Calculations on NbRh in P2/m (12 GPa) with HSE06 yield a calculated band gap of 0.00 eV. In experiments on NbRh (L1_0, P4/mmm) at ambient pressure, the band gap is 0 eV (a metal, no gap).

Calculations on MnVFe₁₀ in C2/m with r²SCAN (remark: doubtful) yield a total magnetic moment per atom of 2.21 μ_B/atom.

Calculations on Y₂GeBr₂ in R3̄m with r2SCAN+D3(BJ) yield a wavenumber of the lowest-lying optical phonon at the Brillouin zone centre (negative if imaginary) of 76.42 1/cm.

With HSE06, we obtain for Ba₂Cd₂Cu₄ZnHg in C222 a DOS near E_F (about ±0.4 eV) of 0.453 states/eV per atom, a Voigt–Reuss–Hill shear modulus of 13.52 GPa, a Young's modulus E in the Hill approximation of 36.70 GPa, a highest phonon frequency at q = 0 for the cell used in the calculation of 149.1 1/cm, a Poisson's ratio (Hill) of 0.357 and a longitudinal acoustic velocity (polycrystalline average) of 2.900 km s⁻¹.